Computed values

Formula; Space group; System; Method; Remark; Surface energy γ [J m-2]
GaNi₅Fe₂(111) surface; Fmmm; -; DFT-r2SCAN; -; 2.30
Nb₂BaNaO₆(101) surface; P4/mmm; -; DFT-r2SCAN; -; 1.23
MoZnO₄(111) surface; P2/c; -; r²SCAN+rVV10; -; 0.83
Sr3Nb2O8; R-3; (01-12) surface; r²SCAN+rVV10; -; 0.81
In₄Hg₂Rb(100) surface; I4/mmm; -; r²SCAN+rVV10; perhaps lowered by a distortion; 0.38
HfLa₃Sb₅(101̄0) surface; P6₃/mcm; -; DFT-r2SCAN; -; 0.57
W₅Ti(110) surface; Cmmm; -; DFT-r2SCAN; -; 3.53
Cd₄MgO₅(0001) surface; P6̄m2; -; DFT-r2SCAN; -; 0.59